First-principles data

- L12 AuCu3 in Pm-3m: vdW-DF-C09 near-Fermi-level density of states (DOS, window half-width ≈ 0.4 eV) 0.277 states/eV per atom
- Sr5TaSb3O15 in P3m1: PBEsol E_form -2.4 eV per atom